DFT results

BeZnO2 [C2/m] / PBEsol (remark: without LO-TO splitting) / highest zone-center phonon 1038 cm-1
TiCoSi4 [Amm2] / rSCAN / calculated band gap 0.00 eV
ZnSnO$_2$ [P4mm] / LDA / calculated smallest direct gap 1.784 eV
AuNaTe$_4$ [P2/c] / PBE+D3 (remark: doubtful: the gap is so narrow that the bands may be inverted) / electron effective mass 0.27 m_e